DFT results

When PtTeCl2 (P21/m, #11) is calculated with rVV10, the mh* (harmonic average over directions) is 1.259 m_0, the arithmetic mean of the Voigt and Reuss shear moduli is 10.91 GPa, the Young's modulus E in the Hill approximation is 28.71 GPa and the Hill-averaged Poisson ratio is 0.316.

When Hf2W3VC6 (P3m1, #156) is calculated with DFT (PBEsol), the V/N is 10.6 Å³/atom.

When copper(II) oxide (P42/mmc, #131) is calculated with BLYP, the lowest zone-centre optic mode frequency (negative when imaginary) is 175.7 cm⁻¹.

We ran rVV10 on Ba2Au (P-3m1, #164) and found that its average DOS within approximately ±0.4 eV of the Fermi level is 0.866 states/eV per atom.

We ran DFT (PBEsol) on Sr2Sc2O2S3 (C2/m) and found that its transverse sound velocity vt of the polycrystalline aggregate is 2.999 km s⁻¹ and its elastic Debye temperature θD is 370.6 K.

We ran r2SCAN meta-GGA on CaBe5As4 (P-3m1) and found that its computed minimum direct band gap is 1.661 eV.

When Sc3AlO (Cmmm, #65) is calculated with MACE-MPA-0 (machine-learned potential), the bulk modulus is 85 GPa.

When ZrGaSe (P4/nmm, #129) is calculated with r2SCAN meta-GGA, the lowest zone-centre optic mode frequency (negative when imaginary) is 91.96 cm⁻¹.